First-principles data

Compound & Case & Method & Remark & Result \\
\hline
H at an interstitial site in amorphous InGaZnO₄ formed by cooling at 3 K/ps & 168-atom model no. 2 & DD-PBE0 & a learned potential made the glass; not checked against measurements & energy below the CB edge at which the formation energies of the most stable +1 site and the most stable -1 site cross (hydride only for charge -1) -0.53 eV; energy of the conduction band minimum relative to the (+1/-1) transition level, between each charge state's most favourable site -0.34 eV \\
missing oxygen atom in amorphous Ga-Zn oxide with an Ga-to-Zn atomic ratio of 2:1 & 168-atom model no. 8 & HSE06 (relaxed in HSE06) & a learned potential made the glass; not checked against measurements; the RPA puts such levels lower in energy; corrected for the glass's own relaxation & energy of the conduction band minimum relative to the (+2/0) transition level, between each charge state's most favourable site 0.52 eV \\
substitutional N at the O site in amorphous Ga₂O₃ & O site, d(Ga–O) = 1.83, 1.93, 1.95 Å in the defect-free cell & HSE06 (relaxed in HSE06) & a learned potential made the glass; not checked against measurements, and a related check on crystals missed; one site in one model & transition level ε(+/0) measured down from the CBM 1.41 eV; transition level ε(0/-) measured down from the CBM 1.86 eV; transition level ε(+/-) measured from the VBM 2.06 eV; transition level ε(+/0) measured from the VBM 2.28 eV; transition level ε(0/-) measured from the VBM 1.83 eV \\
O_i in a-In-Ga-Zn-O (In:Ga:Zn = 1:1:2) & at a site where it rests at charge 0 as a peroxide ion, with O bonded to Ga at 2.14 Å, Zn at 2.16 Å, In at 2.22 Å, and O bonded to Ga at 1.91 Å, Zn at 2.10 Å, Zn at 2.11 Å & HSE06 (relaxed in HSE06) & a learned potential made the glass; not checked against measurements, and a related check on crystals missed; one site in one model & transition level ε(0/-) measured down from the CBM 0.50 eV; transition level ε(-/2-) measured down from the CBM 1.28 eV; transition level ε(0/2-) measured from the VBM 1.56 eV; transition level ε(0/-) measured from the VBM 1.96 eV; transition level ε(-/2-) measured from the VBM 1.17 eV \\
Cl on O's site in amorphous In-Ga-Zn oxide (In:Ga:Zn = 3:2:1) & mean over sites & HSE06 & a learned potential made the glass; not checked against measurements; some of its traps are shallow in r2SCAN, and may ionise in a larger cell & transition level ε(+/-) measured down from the CBM -0.94 eV \\
peroxide defect formed by hole self-trapping (charge state +2) in amorphous In-Ga-Zn-O (In:Ga:Zn = 10:1:1) & on atoms within a few Å of an O site at the VBM, initial bond lengths O–Ga 1.89 Å and O–In 2.10, 2.25, 2.38 Å & HSE06 (relaxed in HSE06) & a learned potential made the glass; not checked against measurements, and a related check on crystals missed; one site in one model; includes a lasting rearrangement of the glass & transition level ε(2+/0) measured down from the CBM 1.22 eV; transition level ε(2+/+) measured down from the CBM 0.86 eV; transition level ε(2+/0) measured from the VBM 0.98 eV; transition level ε(2+/+) measured from the VBM 1.34 eV \\
O interstitial in amorphous In-Zn-O (In:Zn = 1:2) & at a site where it relaxes in charge state 0 to a peroxide ion, with O–Zn bonds of 2.04, 2.05 and 2.11 Å on one O and 2.01 and 2.02 Å on the other & DD-PBE0 & a learned potential made the glass; not checked against measurements, and a related check on crystals missed; one site in one model & transition level ε(0/2-) measured down from the CBM 0.53 eV; transition level ε(0/2-) measured from the VBM 2.14 eV \\
one Cl atom replacing one O atom in amorphous Ga-Zn oxide (Ga:Zn atomic ratio 1:1) & 3-fold O site, pre-defect distances 1.83/1.88 Å to Ga and 1.99 Å to Zn & HSE06 (relaxed in HSE06) & a learned potential made the glass; not checked against measurements; one site in one model; includes a lasting rearrangement of the glass & transition level ε(+/-) measured down from the CBM -0.03 eV \\
H interstitial in amorphous In-Zn-O (In:Zn = 1:5) & 150-atom model no. 1 & DD-PBE0 & a learned potential made the glass; not checked against measurements & energy below the CB edge at which the formation energies of the most stable +1 site and the most stable -1 site cross (hydride only for charge -1) -0.69 eV; energy of the conduction band minimum relative to the (+1/-1) transition level, between each charge state's most favourable site -0.39 eV \\
N on O's site in amorphous In-Zn oxide (In:Zn = 2:1) & at an O site originally bonded to Zn at 1.96 Å, Zn at 2.04 Å, In at 2.13 Å, In at 2.20 Å & r2SCAN & a learned potential made the glass; not checked against measurements, and a related check on crystals missed; a single hole may be bound too weakly; one site in one model & transition level ε(+/0) measured down from the CBM 0.72 eV; transition level ε(0/-) measured down from the CBM 0.31 eV; transition level ε(+/0) measured from the VBM 0.22 eV; transition level ε(0/-) measured from the VBM 0.63 eV \\
one N atom replacing one O atom in amorphous In-Ga oxide (In:Ga atomic ratio 2:1) & 3-fold O site, pre-defect distances 1.87/1.92 Å to Ga and 2.24 Å to In & HISS & a learned potential made the glass; not checked against measurements, and a related check on crystals missed; a single hole may be bound too weakly; one site in one model; may include the glass's own relaxation & transition level ε(+/0) measured down from the CBM 0.20 eV; transition level ε(0/-) measured down from the CBM 1.24 eV; transition level ε(+/0) measured from the VBM 3.20 eV; transition level ε(0/-) measured from the VBM 2.16 eV \\
O interstitial in amorphous In-Zn-O (In:Zn = 1:3) & at a site where it rests at charge 0 as a peroxide ion, with O bonded to Zn at 1.98 Å, In at 2.13 Å, and O bonded to Zn at 1.95 Å, Zn at 2.16 Å, Zn at 2.19 Å & HISS & a learned potential made the glass; not checked against measurements, and a related check on crystals missed; one site in one model & transition level ε(0/2-) measured down from the CBM 1.14 eV; transition level ε(0/2-) measured from the VBM 1.82 eV \\
single H trapped at an O vacancy in amorphous In–Ga–O with an In:Ga cation ratio of 1:1 & averaged over 3 sites with In2Ga1 surroundings & HSE06 & a learned potential made the glass; not checked against measurements; the RPA puts such levels lower in energy; some of its traps are shallow in r2SCAN, and may ionise in a larger cell & transition level ε(+/-) measured down from the CBM -0.73 eV; E_C − ε(+1/-1) after any downhill hop in each charge state -0.87 eV \\
hydrogen interstitial in a-In₂O₃ & mean across sites & HSE06 (relaxed in HSE06) & a learned potential made the glass; not checked against measurements; the RPA puts such levels lower in energy & charge transition level ε(+1/-1) below the CBM with the -1 state restricted to the hydride -1.41 eV \\
a-InGaZnO (In:Ga:Zn = 1:3:2) with one O atom replaced by N & on the oxygen site formerly bound to gallium at 1.85 Å, indium at 2.06 and 2.12 Å and zinc at 2.47 Å & r2SCAN & a learned potential made the glass; not checked against measurements, and a related check on crystals missed; a single hole may be bound too weakly; one site in one model & transition level ε(+/0) measured down from the CBM 1.57 eV; transition level ε(0/-) measured down from the CBM 0.65 eV; transition level ε(+/0) measured from the VBM 0.21 eV; transition level ε(0/-) measured from the VBM 1.12 eV \\
a-InGaZnO (In:Ga:Zn = 3:1:1) with one O atom replaced by Cl & mean across sites & HISS & a learned potential made the glass; not checked against measurements; some sites trap no further electrons; some of its traps are shallow in r2SCAN, and may ionise in a larger cell & transition level ε(+/-) measured down from the CBM -0.82 eV \\